Calculated properties

| formula | symmetry | case | method | remark | low-field ordinary Hall constant at 295 K for a field applied along the a direction (positive if hole-like) [×10⁻¹⁰ m³/C] | ordinary Hall coefficient R_0 in the low-field limit (T = 295 K, H ∥ c, negative for electrons) [×10⁻¹⁰ m³/C] | direction-averaged initial slope dρ_H/dB of the ordinary Hall resistivity at 295 K (negative if electron-like) [×10⁻¹⁰ m³/C] |
|---|---|---|---|---|---|---|---|
| ScAgGe | P-62m, no. 189 | at the r2SCAN equilibrium geometry | r2SCAN+SOC + Boltzmann transport with a constant relaxation time | the same calculation in r2SCAN missed its lab check on Hall coefficients for a constant mean free path; the mean Hall coefficient's sign depends on the scattering that is assumed; so anisotropic that a polycrystal's value can lie far from the mean | -2.70 | 88.4 | 27.7 |